Simulation summary

| formula | symmetry | case | method | remark | result |
|---|---|---|---|---|---|
| S | P32 | point defect Co_S (site 2 of 2), 1/27 substitution | mTASK | - | total spin moment m_s of the cell 3.014 μ_B; largest atomic spin magnetic moment 2.421 μ_B |
| Al4Ir2RhTi | R-3m | - | PET-OMat-S (machine-learned potential) | not the ground state | mean atomic volume 14.2 Å³/atom |
| Ti3Se4 | P63/m | Ir substituting for Ti, 1 in 12 | vdW-DF2 | doubtful: it includes the strain energy of another functional's geometry | substitution energy 2.96 eV |
| CdGeO4Zn | Cm | neutral point defect V_O (site 1 of 8), 28-atom supercell, elemental reference states | hybrid DFT (HSE06) | doubtful: it includes the strain energy of another functional's geometry | E_form 3.86 eV |